Task: estimate the r²SCAN+rVV10 result for Cd1 Cu2 Ge1 Se2 Te2 (space group Fmm2).
Answer: r.m.s. amplitude of vibration of germanium parallel to the a axis at 298 K 0.105 Å, root-mean-square displacement of germanium atoms along b at 298 K 0.101 Å, root-mean-square displacement of germanium along the c axis at 298 K 0.097 Å, r.m.s. amplitude of vibration of tellurium parallel to the a axis at 298 K 0.116 Å, root-mean-square displacement of tellurium atoms along b at 298 K 0.107 Å and root-mean-square displacement of tellurium along the c axis at 298 K 0.108 Å